MACE-MPA-0 (machine-learned potential) run on FeCo6Pd2 (C2/m) finished: shear modulus (VRH average) = 85.84 GPa, VRH Young's modulus = 221.2 GPa, VRH Poisson's ratio = 0.289, polycrystalline P-wave velocity = 5.561 km s⁻¹, transverse wave speed c_T in a polycrystalline solid = 3.031 km s⁻¹, Debye characteristic temperature from elastic data = 436.2 K
PET-OMat-S (machine-learned potential) run on CSiZr₂ (Pmn2₁, No. 31) (remark: doubtful: it relaxed to a cell whose proportions differ from the given one's by over 8%) finished: shear modulus (VRH average) = 60.02 GPa, VRH Young's modulus = 151.7 GPa, VRH Poisson's ratio = 0.264, polycrystalline P-wave velocity = 5.819 km s⁻¹, transverse wave speed c_T in a polycrystalline solid = 3.296 km s⁻¹, Debye characteristic temperature from elastic data = 426.7 K
MACE-MPA-0 (machine-learned potential) run on Cd₄Mg₃O₈Zn (Pmm2, No. 25) finished: shear modulus (VRH average) = 57.44 GPa, VRH Young's modulus = 151.0 GPa, VRH Poisson's ratio = 0.314
SG4 run on CdHgSSe (P3m1, No. 156) finished: shear modulus (VRH average) = 14.32 GPa, VRH Young's modulus = 39.52 GPa, single-crystal elastic constant C11 = 74.96 GPa, single-crystal elastic constant C12 = 47.82 GPa, single-crystal elastic constant C13 = 40.41 GPa
DFT-PBEsol run on Al₃InP₂Sb₂ (Cm, No. 8) finished: shear modulus (VRH average) = 32.28 GPa, VRH Young's modulus = 82.54 GPa, highest zone-center phonon frequency of the computed cell = 412.8 1/cm, VRH Poisson's ratio = 0.279, Vickers hardness H_V from an empirical formula = 4.874 GPa, polycrystalline P-wave velocity = 5.114 km s⁻¹
DFT-PBEsol run on AsGa₆PSb₄ (C2, No. 5) finished: shear modulus (VRH average) = 35.19 GPa, VRH Young's modulus = 87.77 GPa, highest zone-center phonon frequency of the computed cell = 340.6 1/cm, ΔE_mix vs. C2 Ga₆PAs₅ and C2 Ga₆PSb₅ = 7.665 meV per atom, VRH Poisson's ratio = 0.247, Vickers hardness H_V from an empirical formula = 5.314 GPa
PET-MAD-S 1.6 (machine-learned potential) run on N₅Ti₂Zr₃ (Immm, No. 71) finished: shear modulus (VRH average) = 138.4 GPa, VRH Young's modulus = 344.6 GPa, VRH Poisson's ratio = 0.245, polycrystalline P-wave velocity = 7.918 km s⁻¹, transverse wave speed c_T in a polycrystalline solid = 4.602 km s⁻¹, Debye characteristic temperature from elastic data = 680.1 K
Stillinger-Weber (force field) run on Cd₂S₅SeTe₂Zn₆ (Cm, No. 8) finished: shear modulus (VRH average) = 33.93 GPa, VRH Young's modulus = 88.74 GPa, highest zone-center phonon frequency of the computed cell = 429.0 1/cm, ΔE_mix vs. Imm2 CdZn₃Se₃Te and Imm2 CdZn₃S₃Te = 0.157 meV per atom, VRH Poisson's ratio = 0.308, polycrystalline P-wave velocity = 5.000 km s⁻¹
SevenNet-0 (machine-learned potential) run on CO₂Zr₆ (P-31m, No. 162) finished: shear modulus (VRH average) = 18.23 GPa, VRH Young's modulus = 52.49 GPa, single-crystal elastic constant C11 = 208.0 GPa, single-crystal elastic constant C12 = 123.8 GPa, single-crystal elastic constant C13 = 119.3 GPa, single-crystal elastic constant C33 = 174.6 GPa
SevenNet-0 (machine-learned potential) run on CuGaOS (P2₁/c, No. 14) (remark: doubtful: it relaxed to a cell whose proportions differ from the given one's by over 8%) finished: shear modulus (VRH average) = 15.13 GPa, VRH Young's modulus = 38.31 GPa, VRH Poisson's ratio = 0.266, polycrystalline P-wave velocity = 3.280 km s⁻¹, transverse wave speed c_T in a polycrystalline solid = 1.853 km s⁻¹, Debye characteristic temperature from elastic data = 238.2 K
Stillinger-Weber (force field) run on CdHgTe₄Zn₂ (I-42m, No. 121) finished: shear modulus (VRH average) = 18.27 GPa, VRH Young's modulus = 48.58 GPa, single-crystal elastic constant C11 = 67.87 GPa, single-crystal elastic constant C12 = 40.74 GPa, single-crystal elastic constant C13 = 36.31 GPa, single-crystal elastic constant C33 = 64.96 GPa
SevenNet-0 (machine-learned potential) run on BiDyO₈V₂ (I-4m2, No. 119) finished: shear modulus (VRH average) = 36.46 GPa, VRH Young's modulus = 99.49 GPa, highest zone-center phonon frequency of the computed cell = 844.4 1/cm, ΔE_mix vs. I41/amd DyVO₄ and I41/amd BiVO₄ = 5.712 meV per atom, VRH Poisson's ratio = 0.364, polycrystalline P-wave velocity = 5.425 km s⁻¹
PET-MAD-S 1.6 (machine-learned potential) run on Ag₃F₄LiSr₄Te₄ (I-42m, No. 121) finished: shear modulus (VRH average) = 23.10 GPa, VRH Young's modulus = 59.94 GPa, highest zone-center phonon frequency of the computed cell = 302.1 1/cm, ΔE_mix vs. P4/nmm SrLiTeF and P4/nmm SrAgTeF = 1.556 meV per atom, VRH Poisson's ratio = 0.298, polycrystalline P-wave velocity = 3.717 km s⁻¹
PET-OMat-S (machine-learned potential) run on CoCrNbV (I4/mmm, No. 139) finished: shear modulus (VRH average) = 57.10 GPa, VRH Young's modulus = 155.8 GPa, highest zone-center phonon frequency of the computed cell = 296.5 1/cm, ΔE_mix vs. P4/mmm V₂CrCo and P4/mmm Nb₂CrCo = 41.63 meV per atom, VRH Poisson's ratio = 0.364, polycrystalline P-wave velocity = 5.835 km s⁻¹
MACE-MPA-0 (machine-learned potential) run on Mg₅O₆V (C2/m, No. 12) finished: shear modulus (VRH average) = 96.77 GPa, VRH Young's modulus = 237.7 GPa, VRH Poisson's ratio = 0.228, polycrystalline P-wave velocity = 8.586 km s⁻¹, transverse wave speed c_T in a polycrystalline solid = 5.096 km s⁻¹, Debye characteristic temperature from elastic data = 780.6 K
SevenNet-0 (machine-learned potential) run on Al₂NiRh (P4/mmm, No. 123) finished: shear modulus (VRH average) = 29.40 GPa, VRH Young's modulus = 83.28 GPa, single-crystal elastic constant C11 = 224.0 GPa, single-crystal elastic constant C12 = 113.3 GPa, single-crystal elastic constant C13 = 158.6 GPa, single-crystal elastic constant C33 = 180.3 GPa
MACE-MPA-0 (machine-learned potential) run on Ta5W4Pt (P4/mmm) finished: shear modulus (VRH average) = 92.38 GPa, VRH Young's modulus = 249.4 GPa, single-crystal elastic constant C11 = 427.6 GPa, single-crystal elastic constant C12 = 204.8 GPa, single-crystal elastic constant C13 = 206.5 GPa, single-crystal elastic constant C33 = 402.8 GPa
GFN1-xTB (tight binding) run on Al6P5As (C2) finished: shear modulus (VRH average) = 36.56 GPa, VRH Young's modulus = 93.34 GPa, highest zone-center phonon frequency of the computed cell = 395.1 1/cm, VRH Poisson's ratio = 0.277, Vickers hardness H_V from an empirical formula = 5.521 GPa, polycrystalline P-wave velocity = 6.842 km s⁻¹
PET-OMat-S (machine-learned potential) run on Hf₃N₇Ti₂Zr₂ (C2/m, No. 12) finished: shear modulus (VRH average) = 136.7 GPa, VRH Young's modulus = 346.3 GPa, VRH Poisson's ratio = 0.267
PET-OMAD-S (machine-learned potential) run on GaK₂LiP₂ (Ibam, No. 72) finished: shear modulus (VRH average) = 20.92 GPa, VRH Young's modulus = 50.17 GPa, highest zone-center phonon frequency of the computed cell = 361.1 1/cm, VRH Poisson's ratio = 0.199, polycrystalline P-wave velocity = 4.587 km s⁻¹, transverse wave speed c_T in a polycrystalline solid = 2.812 km s⁻¹
PET-OMat-S (machine-learned potential) run on O₆ScV₃ (R3, No. 146) finished: shear modulus (VRH average) = 66.08 GPa, VRH Young's modulus = 177.6 GPa, highest zone-center phonon frequency of the computed cell = 633.1 1/cm, ΔE_mix vs. R-3c V₂O₃ and R-3c Sc₂O₃ = 3.825 meV per atom, VRH Poisson's ratio = 0.344, polycrystalline P-wave velocity = 7.923 km s⁻¹
PET-OMAD-S (machine-learned potential) run on SbSc₂Te (P4/mmm, No. 123) finished: shear modulus (VRH average) = 38.91 GPa, VRH Young's modulus = 98.55 GPa, single-crystal elastic constant C11 = 116.6 GPa, single-crystal elastic constant C12 = 76.33 GPa, single-crystal elastic constant C13 = 16.21 GPa, single-crystal elastic constant C33 = 182.2 GPa
SevenNet-0 (machine-learned potential) run on Al₄Mg₂Sr₃ (C2/m, No. 12) finished: shear modulus (VRH average) = 12.73 GPa, VRH Young's modulus = 33.82 GPa, VRH Poisson's ratio = 0.328, polycrystalline P-wave velocity = 4.303 km s⁻¹, transverse wave speed c_T in a polycrystalline solid = 2.176 km s⁻¹, Debye characteristic temperature from elastic data = 237.0 K
MACE-MPA-0 (machine-learned potential) run on La₈O₃Pd₂SSe₂ (C2/m, No. 12) finished: shear modulus (VRH average) = 26.67 GPa, VRH Young's modulus = 71.17 GPa, highest zone-center phonon frequency of the computed cell = 261.3 1/cm, ΔE_mix vs. P2/m La₄PdSeS₂ and P2/m La₄PdSeO₂ = 24.12 meV per atom, VRH Poisson's ratio = 0.334, polycrystalline P-wave velocity = 3.927 km s⁻¹
PET-OMat-S (machine-learned potential) run on Ti2V2W3 (R-3m) finished: shear modulus (VRH average) = 43.26 GPa, VRH Young's modulus = 120.9 GPa, single-crystal elastic constant C11 = 251.2 GPa, single-crystal elastic constant C12 = 164.6 GPa, single-crystal elastic constant C13 = 169.1 GPa, single-crystal elastic constant C33 = 249.1 GPa
PET-MAD-S 1.6 (machine-learned potential) run on Au₈Pd₃ (C2/m, No. 12) finished: shear modulus (VRH average) = 28.87 GPa, VRH Young's modulus = 80.19 GPa, VRH Poisson's ratio = 0.389, polycrystalline P-wave velocity = 3.072 km s⁻¹, transverse wave speed c_T in a polycrystalline solid = 1.310 km s⁻¹, Debye characteristic temperature from elastic data = 171.4 K
PET-OMat-S (machine-learned potential) run on V4ZnAlC2 (P-6m2) finished: shear modulus (VRH average) = 106.5 GPa, VRH Young's modulus = 259.8 GPa, single-crystal elastic constant C11 = 298.3 GPa, single-crystal elastic constant C12 = 84.62 GPa, single-crystal elastic constant C13 = 90.05 GPa, single-crystal elastic constant C33 = 267.0 GPa
PET-OMat-S (machine-learned potential) run on Al₃In₄P₅Sb₂ (Cm, No. 8) finished: shear modulus (VRH average) = 30.80 GPa, VRH Young's modulus = 78.36 GPa, VRH Poisson's ratio = 0.272, Vickers hardness H_V from an empirical formula = 4.651 GPa
MACE-MPA-0 (machine-learned potential) run on Na2ScO6I (R-3) finished: shear modulus (VRH average) = 55.15 GPa, VRH Young's modulus = 139.8 GPa, single-crystal elastic constant C11 = 195.9 GPa, single-crystal elastic constant C12 = 59.25 GPa, single-crystal elastic constant C13 = 54.12 GPa, single-crystal elastic constant C33 = 175.4 GPa
PET-OMat-S (machine-learned potential) run on CaIr₄Si₂ (P4₂/mnm, No. 136) finished: shear modulus (VRH average) = 73.30 GPa, VRH Young's modulus = 195.3 GPa, single-crystal elastic constant C11 = 257.5 GPa, single-crystal elastic constant C12 = 174.5 GPa, single-crystal elastic constant C13 = 140.6 GPa, single-crystal elastic constant C33 = 317.8 GPa
PET-MAD-S 1.6 (machine-learned potential) run on BaBiPt (P6₃/mmc, No. 194) finished: shear modulus (VRH average) = 16.43 GPa, VRH Young's modulus = 44.56 GPa, single-crystal elastic constant C11 = 92.06 GPa, single-crystal elastic constant C12 = 74.58 GPa, single-crystal elastic constant C13 = 22.28 GPa, single-crystal elastic constant C33 = 68.35 GPa
MACE-MPA-0 (machine-learned potential) run on NiV₅ (Cmmm, No. 65) finished: shear modulus (VRH average) = 57.27 GPa, VRH Young's modulus = 156.1 GPa, VRH Poisson's ratio = 0.363, polycrystalline P-wave velocity = 6.296 km s⁻¹, transverse wave speed c_T in a polycrystalline solid = 2.921 km s⁻¹, Debye characteristic temperature from elastic data = 417.4 K